DFT results

monoclinic NdCoC2 (Cc)
functional: r²SCAN
volume: 13 A^3/atom